1. trigonal Rb2LiCrI6 (space group P-3m1), -1.5% biaxial strain in the (0001) plane: HSE calculated VBM–CBM gap 1.9 eV